* InGa4AlSb6 (P2), Sn substituting for Sb (next to 1 Al, 2 Ga and 1 In), 1 in 24: HSE06 (remark: doubtful: it includes the strain energy of another functional's geometry) ΔE_sub 1.07 eV
* tetragonal RbNaS (#129), point defect Ag(Na), sublattice concentration 1/8: PBEsol ΔE_sub 1.39 eV
* orthorhombic Mg₄STe₃ (#31), point defect As(S), sublattice concentration 1/4: r2SCAN ΔE_sub 3.26 eV
* monoclinic Nb₈Fe₂PdSb₄ (#5), point defect Mo(Nb), sublattice concentration 1/16: PBEsol ΔE_sub 0.61 eV
* orthorhombic dicalcium stannate (Ca₂SnO₄) (#55), point defect Sr(Ca), sublattice concentration 1/8: PBEsol ΔE_sub 0.55 eV
* rhombohedral Rb₅AgAs₂ (#166), point defect Se(As), sublattice concentration 1/8: PET-OMat-S (machine-learned potential) ΔE_sub -1.18 eV
* monoclinic LiFeAs₂O₇ (#5), point defect Si(As), sublattice concentration 1/6: PBEsol ΔE_sub -3.84 eV
* D019 Fe₃Ge, point defect Ru(Ge), sublattice concentration 1/6: PBEsol (remark: doubtful) ΔE_sub 1.33 eV
* tetragonal RuSn₂ (#140), point defect Ca(Sn), sublattice concentration 1/16: r2SCAN ΔE_sub -0.71 eV
* AlB2-type TaB2 (P6/mmm), V substituting for Ta, 1 in 8: r2SCAN ΔE_sub -0.24 eV
* rhombohedral CrGa₂AlO₆ (#146), point defect Pt(Cr), sublattice concentration 1/4: r2SCAN ΔE_sub 6.73 eV
* tetragonal calcium tungsten oxide (CaWO₄) (#88), point defect Sn(Ca), sublattice concentration 1/8: WC (remark: doubtful: it includes the strain energy of another functional's geometry) ΔE_sub 5.18 eV
* trigonal Hf₄ZrSe₆Te₄ (#156), point defect Sb(Te) (site 2 of 4), sublattice concentration 1/12: HSE06+D3(BJ) (remark: doubtful: it includes the strain energy of another functional's geometry) ΔE_sub 1.73 eV
* rhombohedral La₈Ge₃AsTe₄ (#166), point defect Cl(Te) (site 2 of 2), sublattice concentration 1/8: r2SCAN ΔE_sub -0.27 eV
* TaCo2P2 (P-3m1), Cl substituting for P, 1 in 12: PET-OMAD-S (machine-learned potential) ΔE_sub 3.04 eV
* K2NiF4-type C2S, point defect Ir(Ca), sublattice concentration 1/10: vdW-DF-cx (remark: doubtful: it includes the strain energy of another functional's geometry) ΔE_sub 9.51 eV